First-principles data

- monoclinic V3TiO8 [Cc]: r²SCAN+U E_VBM − E_VBM(opposite spin) 2.20 eV, opposite-spin conduction band edge above the CBM 0.84 eV
- orthorhombic Ga5Rh6 [Immm]: r²SCAN partial DOS of Rh 4d states at E_F per eV and Rh atom 0.39, partial DOS of Ga 4s states at E_F per eV and Ga atom 0.019, partial DOS of Ga 4p states at E_F per eV and Ga atom 0.12
- tetragonal Ir2CoTi [P4/mmm]: r²SCAN modulus of the cobalt nuclear quadrupole coupling e²Qq/h 29.9 MHz, position of the highest-frequency peak in the cobalt NQR spectrum 6.40 MHz
- BaAu6Sn4 [P-6]: r²SCAN occupation n_5p per Sn atom 2.8, occupied Sn 5p band center relative to the Fermi level -3.21 eV